First-principles data

Calculations on the (100) surface plane of cobalt chromium arsenide CoCrAs$_2$ (space group Pmn2$_1$) (5.2-Å-thick slab) with r2SCAN yield a net magnetization of 1.02 Bohr magnetons per atom. Calculations on the (10-10) surface plane of Nb$_2$IrCo$_3$ intermetallic (space group P6$_3$/mmc) (4.1-Å-thick slab) with LDA yield an E$_{vac}$ − E$_F$ of 4.01 eV. With PBEsol, we obtain for the scandium ruthenium silicide Sc$_4$Ru$_3$Si (space group P4/mmm) a bulk modulus B of 141 GPa. With PBEsol+DMFT, we obtain for Sc substituting for Ba in 2H-BaNiO3 (space group P63/mmc) (1 in 6) a largest persistent d-electron local moment in the paramagnet of 0.967 μ_B and a largest instantaneous d-shell magnetic moment of 1.334 μ_B.